DFT results

Cu(111) (clean surface), ordered monolayer of the thiol C7H8S (R-SH → RS* + ½ H2, R = benzyl), 4.55 molecules per square nanometre, with 2 in the computational cell | optB88-vdW on rev-vdW-DF2 geometries (remark: this kind of calculation missed its lab check; without the metal adatoms that real thiolates bind; such changes were mostly too negative; noisy by about 0.05 eV) | work-function modification Δϕ due to the coating -1.10 eV
OH-terminated α-Al$_{2}$O$_{3}$(0001) with a bridging-OH coverage of 15.3 per nm², reaction O-H* + O-AlMe2* → (O)2AlMe* + CH4 (later ligand exchange; following O-H* + AlMe3 → O-AlMe2* + CH4; the grafted Al is bonded to one O and one OH of the surface), 1.37 nm² surface cell | RPBE//r²SCAN+rVV10 (remark: r2SCAN+rVV10 missed its lab check on barriers) | barrier height 0.77 eV | E$_{a}$,rev (from adsorbed products) 2.26 eV
m-HfO$_{2}$($\bar{1}$11)-supported Ir_3 cluster (bare support), lowest-lying isomer found, unreacted with the support | r²SCAN+rVV10 (remark: this method missed its lab check; rests on an intact structure that is metastable against reacting with the surface) | cluster binding energy per atom vs. separated adatoms on the surface (positive = bound) 1.70 eV | energy to remove one atom from the cluster as an isolated adatom 2.65 eV | excess energy per atom relative to the bulk metal 2.88 eV | average binding energy per atom of the supported cluster, free-atom reference (positive = bound) 4.70 eV
amorphous InGaZnO$_{4}$ (a-InGaZnO$_{4}$), Zn atom (neighbours O at 1.93, 1.98 and 2.02 Å; H at 1.66 Å; nearest metal Ga at 2.89 Å; 1.66 Å from the defect) at interstitial H (charge -1; as H on metal; nearest metals Zn at 1.7 Å, Zn at 1.7 Å, Ga at 2.2 Å, In at 2.8 Å and In at 3.0 Å) | r2SCAN (remark: such values missed their lab check; a learned potential made the glass; usually not the lowest form at this charge) | electric quadrupole interaction constant C_Q(⁶⁷Zn) 15.9 MHz | EFG asymmetry parameter η 0.53
Al(N(CH$_{3}$)$_{2}$)2(acac) adsorbed on the Al/Ir-terminated IrAl(110) surface, acac: acetylacetonate | optB88-vdW//rev-vdW-DF2 (remark: the same calculation in rev-vdW-DF2 missed its lab check) | binding energy to the surface (negative if bound) -2.64 eV | formation energy referenced to solid Al and gas-phase CH$_{4}$, H$_{2}$O, NH$_{3}$ and H$_{2}$ 3.69 eV
(110)-oriented SrTiO$_{3}$/BaTiO$_{3}$ perovskite superlattice, 1 and 1 cation planes in turn, stress-free, space group Pm, pseudocubic axes a ≤ b | PBEsol on r²SCAN+rVV10 geometries (remark: this method missed its lab check) | ε$_{∞}$,aa 6.03 | ε^∞_bb 6.03 | high-frequency dielectric constant along c 6.26
thermal ALD of TiSi2 on Si-terminated C54-TiSi2(111) from TiCpCl3, then SiH3CH3, doses: 10 Pa for 2 s then 100 Pa for 10 s, with 5 s purges | a mean-field microkinetic model on rev-vdW-DF2 (worse than guessing on published processes) (remark: this model missed its lab check; the model has no sink for the precursor's carbon, so any that stays limits growth; saturation is unsure, as dense layers rebuild the surface; no growth of TiSi2, with solid C favoured; that may be false, as this functional puts deposition too far uphill) | net number of Si atoms deposited per unit area per cycle at 200 °C 0.00 atoms/nm² | net number of Ti atoms deposited per unit area per cycle at 200 °C 0.00 atoms/nm² | net number of Si atoms deposited per unit area per cycle at 300 °C 0.00 atoms/nm² | net number of Ti atoms deposited per unit area per cycle at 300 °C 0.00 atoms/nm²
β-silicon nitride, point defect Pt$_{\mathrm{Si}}$, charge -3, spin 1/2, about C1 symmetry, nucleus: Si with 4 N at 1.66 to 1.77 Å, 3.26 Å from the atom with the most spin | DD-PBE0 on HSE06 geometries (remark: the isotropic part lacks core polarization) | ²⁹Si isotropic hyperfine coupling constant 6.57 MHz | anisotropic HF interaction constant b for ²⁹Si (defined by A∥ = a + 2b) -1.47 MHz
polar orthorhombic (Pca21) ZrO2 with Ba on 6.25% of the cation sites and W on 6.25% of the cation sites, stress-free, one quasi-random Zr28Ba2W2O64 cell, single domain, axis 1 the long one and 3 along the polarization as counted from fluorite | r2SCAN (remark: not checked against measurements; the polar phase is strongly distorted) | elastic stiffness constant C$_{11}$ 211 GPa | elastic stiffness constant C$_{22}$ 284 GPa | elastic stiffness constant C$_{33}$ 315 GPa | elastic stiffness constant C$_{23}$ 109 GPa | elastic stiffness constant C$_{13}$ 66 GPa | elastic stiffness constant C$_{12}$ 79 GPa
perovskite-type CaHfO$_{3}$, (001) layer biaxially strained by +3%, P21/m space group | PBEsol (remark: not checked against measurements) | lowest Γ-point optical phonon frequency (20-atom cell, no LO-TO splitting) 56 cm-1 | Gamma-point frequency of the top optical branch (20-atom cell, nonanalytic term omitted) 770 cm-1
reaction TaCl$_{3}$Br(g) + e⁻ → TaCl$_{2}$Br(g) + Cl⁻(g) | r²SCAN-D4//ωB97X-D3(BJ) (remark: not checked against measurements; a ground state's spin is unsure) | thermochemical threshold at 0 K 0.98 eV
gas-phase reaction Si(OMe)4 + HF → SiF(OMe)3 + MeOH | transition-state theory on PBE0-D3(BJ) (remark: not checked against measurements; the barrier from the reactants' complex may be much higher) | log10 k$_{eff}$ (s⁻¹) per molecule at 100 Pa co-reactant pressure and 200 °C -3.5 | log10 k$_{eff}$ (s⁻¹) per molecule at 100 Pa co-reactant pressure and 300 °C -2.4 | log10 k$_{eff}$ (s⁻¹) per molecule at 100 Pa co-reactant pressure and 400 °C -1.6
gaseous SbH2(NCO), name: dihydrido(isocyanato)antimony | binary-encounter-Bethe (BEB) theory on Hartree-Fock orbitals with an ωB97M-V threshold (remark: not checked against measurements) | electron-impact TICS at 10 eV 0.0323 Å² | electron-impact TICS at 12 eV 0.418 Å² | electron-impact TICS at 15 eV 1.37 Å² | electron-impact TICS at 20 eV 3.20 Å² | electron-impact TICS at 30 eV 6.04 Å² | electron-impact TICS at 50 eV 8.33 Å²
In-Zn-O in the amorphous phase (In:Zn at. ratio 1:2), Zn atom (bonded to 5 O at 1.94 to 2.22 Å), pristine structure from quench run 1 | HSE06 on r²SCAN geometries (remark: such values missed their lab check; a learned potential made the glass) | electric quadrupole interaction constant C_Q(⁶⁷Zn) -29.8 MHz
2H-WSe$_{2}$:Nb (P63/mmc, [Nb] = 3.2×10²⁰ cm⁻³, 2% of W sites), bulk layered host at its undoped r2SCAN+rVV10 lattice constants, regularly spaced neutral dopants, without spin-orbit effects | TASK on r²SCAN+rVV10 geometries (remark: not checked against measurements) | number of free holes per dopant atom 1
2H-tungsten diselenide in P6$_{3}$/mmc, #194, point defect Ti$_{\mathrm{W}}$ | r²SCAN+rVV10 (remark: the spin is unsure) | unpaired-spin count for q = -1 1 | unpaired-spin count for q = -2 0.0 | on-site magnetic moment of Ti in the -1 charge state, integrated over the PAW sphere 0.16 μB